Simulation summary

We ran r2SCAN on Fe2SeS3 (Pm) and found that its mean Bader charge (Fe) is 0.76 e, its mean Bader charge (Se) is -0.16 e and its mean Bader charge (S) is -0.46 e.
When YScAl3Si2 (Cm) is calculated with r2SCAN, the resistivity times mean free path along worst axis is 21.2 ×10⁻¹⁶ Ω m².